Calculated properties

| crystal | space group | system | theory | remark | E_surf [J m-2] |
|---|---|---|---|---|---|
| (100)-oriented KAgTe surface | P4/nmm, No. 129 | film 14.2 angstroms in thickness | PBE+D3(BJ) | doubtful: it includes the strain energy of another functional's geometry | 0.48 |